Calculations on an In-for-Si substitution (In_Si) in Co3NiSi8 [No. 221] (site fraction 1/16) with revPBE (remark: doubtful: it includes the strain energy of another functional's geometry) yield a substitution energy E_sub of 2.03 eV. With PBE+D3(BJ)+SOC, we obtain for the (110) face of zinc-blende MgSe [No. 216] (10.5 Å thick film) an E_vac − E_VBM of 6.12 eV. Calculations on neutral antisite Bi on the Tl sublattice (Bi_Tl) in BiS2Tl [No. 166] (28 atoms per supercell) with DFT-LDA yield a theoretical highest occupied to lowest unoccupied eigenvalue gap of 0.000 eV. Calculations on a 2D form of MoS2Se2W [No. 8] (layer count 2) with DFT (PBEsol) (remark: doubtful) yield an E_vac − E_VBM of 5.25 eV. Calculations on the (110) face of CoFeMnPt [No. 99] (8.2 Å thick film) with DFT-LDA (remark: doubtful: it includes the strain energy of another functional's geometry) yield a surface formation energy of 2.42 J m-2. Calculations on a Sn-for-Ga substitution (Sn_Ga) in GaInO6Sc2 [No. 146] (site fraction 1/4) with DFT (PBE) (remark: doubtful: it includes the strain energy of another functional's geometry) yield a substitution energy E_sub of 1.99 eV. Calculations on the neutral Li vacancy (V_Li) in Heusler Ag2InLi (pure-element reservoirs, 32-atom supercell) with r2SCAN meta-GGA yield a formation energy E_f of 1.46 eV. Calculations on the (10-10) face of wurtzite AsIn (15.1 Å thick film) with RPBE yield a conduction band minimum below the vacuum level of 4.21 eV. Measurements on AsIn (phase not stated) find an electron affinity of 4.9 eV (vacuum-cleaved surface). Calculations on a Sb-for-Si substitution (Sb_Si) in B31 NiSi (site fraction 1/16) with DFT (PBE) (remark: doubtful: it includes the strain energy of another functional's geometry) yield a substitution energy E_sub of 1.79 eV. With r2SCAN meta-GGA, we obtain for the (100) surface of NbNi3 [Pmmn] (4.3 Å film) a DOS near E_F (about ±0.2 eV) of 0.798 states/eV per atom. With r²SCAN+SOC, we obtain for the (11-20) face of C3Ge2Si4Sn [No. 160] (5.3 Å thick film) a workfunction of 4.62 eV. With PBEsol+D3(BJ), we obtain for P substituting for O (next to 1 Ge and 2 Sn) in SnGeO4 [Cmmm] (1 in 16) a net μ_spin per cell of 0.969 Bohr magnetons and a largest on-site spin moment of 0.261 Bohr magnetons.